Q: What does r2SCAN+rVV10 give for an α-In2Se3-type monolayer of In2SeTe2 (Te-In-Se-In-Te from the bottom) (single-domain polarization reversal in a frozen cell, starting from fourfold metal below, sixfold above, reaction coordinate s = path length in all-atom coordinates) (remark: not checked against measurements)?
A: The vacuum-to-vacuum electrostatic potential step (top minus bottom, s = 2.03 Å) is -0.29 V and the vacuum-to-vacuum electrostatic potential step (top minus bottom, s = 2.34 Å) is 0.00 V.